Computed values

Bi2SbSe4 (C2/m) | r2SCAN+rVV10 | N(E_F) including spin-orbit coupling: 0.36 per eV per atom